DFT results

When HgGaF5 in C2/c, #15 is calculated with r²SCAN+rVV10, the net magnetic moment μ is 0.0 μB/atom.
We ran r²SCAN+U on ScMoO4 in Pbcn, #60 and found that its net magnetic moment μ is 0.0 μB/atom.
When CoMnGaCrN4 in Pc, #7 is calculated with r2SCAN, the net magnetic moment μ is 0.4 μB/atom.
We ran r2SCAN on WCo2Pt in I-4m2, #119 and found that its net magnetic moment μ is 0.6 μB/atom.
We ran r²SCAN+rVV10 on AlPO4 in I4/m and found that its net magnetic moment μ is 0.0 μB/atom.
When Li2CrNb2S6 in P-3m1, #164 is calculated with r²SCAN+rVV10, the net magnetic moment μ is 0.0 μB/atom.
When ScCoBi7 in P3, #143 is calculated with r²SCAN+rVV10, the net magnetic moment μ is 0.2 μB/atom.
We ran r2SCAN on Cu2RhO2F in P63/mmc and found that its net magnetic moment μ is 0.0 μB/atom.